Computed values

monoclinic HfO2 (#14), hafnium-site iridium (IrHf), charge +2, spin 3/2, about C1 symmetry, nucleus: O with 1 Ir at 1.93 Å and 2 Hf at 2.13 Å, 1.93 Å from the atom with the most spin by r2SCAN on HSE06 geometries (remark: the ground state is unsure) => ¹⁷O C_Q -5.17 MHz, atomic spin population (Voronoi partitioning) 0.140 electrons